Calculated properties

DFT (r2SCAN) run on platinum pyrophosphate (11-1) surface in P2_1/c, O-terminated, with O (out of 3 O), O, P, PO2, O, 2 O (out of 3 O) and O beneath finished: isotropic part of the surface stress tensor (positive for tension) = 0.6 N/m
DFT (r2SCAN) run on W-Co compound WCo3 in Pmmn, (001) slab, terminated by 2 Co, with Co beneath finished: isotropic part of the surface stress tensor (positive for tension) = 2.1 N/m
DFT (r2SCAN) run on Ru3Al2B2 (ruthenium aluminum boride) in Cmmm, (111) slab, B-terminated, with Ru beneath finished: isotropic part of the surface stress tensor (positive for tension) = 4.6 N/m
DFT (r2SCAN) run on B2 YbAg (110) surface, YbAg-terminated, with YbAg beneath finished: isotropic part of the surface stress tensor (positive for tension) = 0.4 N/m
DFT (r2SCAN) run on L12 Pt3Ag (110) surface in Pm-3m, terminated by a half layer of Pt, with PtAg beneath finished: isotropic part of the surface stress tensor (positive for tension) = 3.4 N/m
DFT (r2SCAN) run on Heusler Au2MnAl (100) surface, terminated by a half layer of MnAl, with 2 Au beneath finished: isotropic part of the surface stress tensor (positive for tension) = 1.1 N/m
r2SCAN+rVV10 run on ordered Hg0.25Zn0.75Se (010) surface in Pmn2_1, HgZnSe-terminated, with Se beneath finished: isotropic part of the surface stress tensor (positive for tension) = 0.3 N/m
DFT (r2SCAN) run on T2-V5SiB2 (001) surface, terminated by a half layer of Si, with 2 V beneath finished: isotropic part of the surface stress tensor (positive for tension) = 2.5 N/m